| Compound | Space group | Case | Theory | Remark | Result |
|---|---|---|---|---|---|
| zirconium disilicide (ZrSi2) | Cmcm | C trapped at a vacancy of Si, most stable of the nonequivalent Si vacancy sites, C neighboring 2 Si | r²SCAN | not checked against measurements | binding energy of interstitial C to the vacancy (positive if they attract, without zero-point energy) 1.54 eV; binding energy of interstitial C to the vacancy (positive if they attract, with zero-point energy) 1.59 eV |
| Ag | Fm-3m | C trapped at a vacancy, C next to 6 Ag | r²SCAN+rVV10 on rescaled r²SCAN geometries | not checked against measurements; a site further from the vacancy may bind it more | binding energy of interstitial C to the vacancy (positive if they attract, without zero-point energy) 0.05 eV; binding energy of interstitial C to the vacancy (positive if they attract, with zero-point energy from r2SCAN) 0.05 eV |
| TaSi2 | P6222 | C trapped at a vacancy of Si, C next to 5 Si and 5 Ta | r²SCAN | not checked against measurements | binding energy of interstitial C to the vacancy (positive if they attract, without zero-point energy) 1.99 eV; binding energy of interstitial C to the vacancy (positive if they attract, with zero-point energy) 2.08 eV |